First-principles data

We ran r²SCAN+rVV10 on InSi2Bi in I-42d, no. 122 and found that its E_form is 0.34 eV/atom.

When a dilute Fe solute in Ti4BN2 in Cmcm is calculated with r2SCAN, the Fe solution energy E_sol is 1.00 eV, the heat of solution of iron at its solubility limit is 1.14 eV and the V(cell with one Fe solute) − V(pristine cell) is 6.5 Å³.

When Al4Mn (121) in I4/m, no. 87 is calculated with r2SCAN, the specific surface energy is 0.96 J/m^2.

When BaTe3 in P-421m is calculated with r2SCAN, the rigidity modulus is 17 GPa and the Young's modulus E is 42 GPa.

When Ta5S2 in I4/mmm, no. 139 is calculated with rev-vdW-DF2, the net magnetization is 0.00 μ_B/atom.

In the lab, NiS2 (Pa-3) shows a formation enthalpy of -133.89 kJ/mol (298 K). We ran r2SCAN on vaesite (nickel disulphide) and found that its E_form is -0.43 eV/atom.

We ran r²SCAN+rVV10 on TiBi in P4/nmm and found that its rigidity modulus is 10 GPa and its Young's modulus E is 28 GPa.

We ran a learned potential (on structures that it relaxed and DFT didn't) on nickel(II) tellurite (NiTeO3) in Pnma, no. 62 (ion: O, by: vacancy, directions: 1) (remark: here with no correction for the supercell's size) and found that its O vacancy migration barrier along the lowest-energy path (machine-learning potential) is 1.07 eV.

When BiSbOS2 in P4/nmm, no. 129 is calculated with r²SCAN+D4 (remark: with spin-orbit coupling), the ΔE vs. competing phases is 60 meV atom⁻¹.

When BeZn2O3 in Cc, no. 9 is calculated with TASK, the calculated Eg is 3.22 eV.

When Ga2InN3 in Cmc21, no. 36 is calculated with derived from HSE06, and from the study of doping limits (r²SCAN+rVV10, against HSE06's band edges), the doping-limit window width is 3.57 eV.

We ran r²SCAN+rVV10 on diindium trisulfide (In2S3) in R-3m, no. 166 and found that its rigidity modulus is 22 GPa and its Young's modulus E is 57 GPa.

We ran r²SCAN+rVV10 on Sr2SiS4 in P21/m and found that its mh* along the lightest direction is 0.46 m_e, its maximum eigenvalue of the hole effective-mass tensor is 17.23 m_e, its abs(Ev↑ − Ev↓) is 0.00 eV and its energy separation to the next band at the valence band maximum is 0.18 eV.

When Mo2O4(PO4) in P212121 is calculated with r²SCAN+U, the average volume per atom is 13.7 A^3/atom.

When ordered ZrSe1.5S1.5 in Pm, no. 6 (pair: S Se) is calculated with a learned potential, in random cells that it relaxed and DFT didn't, the ordering energy from a machine-learning potential, with cells relaxed by the potential rather than by DFT is -19 meV atom⁻¹.

We ran HSE06 on Bi7Zn16InV8O48 in P1 and found that its calculated Eg is 3.86 eV.

When Ti2LuNaO6 in Pmc21, no. 26 is calculated with HSE06, the calculated direct band gap is 4.60 eV.

We ran HSE06 on Nb2TiZnO8 in P2, no. 3 and found that its calculated Eg is 4.14 eV.

We ran PBE0 on AuLa8Ba3F32 in P1, no. 1 and found that its average volume per atom is 14.7 A^3/atom.

Measurements on Zr2SnC (P63/mmc) find a density of 7.2 g/cm³ (theoretical density from lattice parameters). We ran r2SCAN on zirconium tin carbide MAX phase in P63/mmc, no. 194 and found that its ρ is 7.19 g/cc, its ΔE vs. competing phases is -17 meV atom⁻¹, its energy of cohesion is 6.44 eV/atom and its electronic density of states at the Fermi level N(EF) is 0.39 per eV per atom.

We ran r2SCAN on the B interstitial in cadmium monoxide (CdO) in Fm-3m, no. 225 and found that its binding energy for single-B insertion is -0.51 eV, its relaxation volume of one B interstitial is 26.5 Å³ and its change in total magnetic moment of the cell on adding one B atom is 0.00 μB.

We ran r2SCAN on SnPt6Hf in P4/mmm, no. 123 and found that its average volume per atom is 16.2 A^3/atom.

We ran a fit to the RPA's screening (on r²SCAN's bands) on HgAg2SiSe4 in Pmn21, no. 31 and found that its reciprocal screening length is 1.20 Å⁻¹.

We ran r2SCAN on Ag2PdF4 in I4/mmm and found that its rigidity modulus is 7 GPa and its Young's modulus E is 20 GPa.